Calculated properties

Crystal & Symmetry & Case & Theory & Formation energy [eV/atom] & experimental value \\
\hline
CdAlSiAs3 & C2221 & - & HSE & -0.3 & - \\
RuSF2 & C2/m & - & r²SCAN+rVV10 & -1.3 & - \\
NbMoO2 & Pm & - & r²SCAN & -2.0 & - \\
MgBeAl4Si2N8 & P1 & - & r²SCAN & -1.5 & - \\
SrAg3GaSe4 & Pnna & - & r²SCAN & -0.8 & - \\
Ba3Nb2Mo2O12 & Ama2 & - & GGA-PBEsol & -2.7 & - \\
LaAl2 & Imma & - & r²SCAN & -0.5 & LaAl2 (Fd-3m): formation enthalpy -0.5206 eV/atom \\
Bi3NbO5 & I4mm & - & r²SCAN+rVV10 & -1.6 & - \\
Y3GeTaCl5 & P21/m & - & r²SCAN+rVV10 & -2.0 & - \\
SrMo2O6 & P-1 & NSP calculation & r²SCAN & -2.5 & - \\
Rb3K(BF4)4 & P-4m2 & - & r²SCAN & -3.2 & - \\
TiW2O6 & Pnnm & - & r²SCAN+U & -2.4 & - \\
Sr5GeAs2 & I-4 & - & r²SCAN & -1.0 & - \\
SrAlSi5O2N7 & P1 & - & r²SCAN+rVV10 & -1.8 & - \\
Rb2PbLa6SnTe6 & Fm-3m & - & r²SCAN+rVV10 & -1.5 & - \\
Zr3O5(O2) & Immm & - & r²SCAN+rVV10 & -3.1 & - \\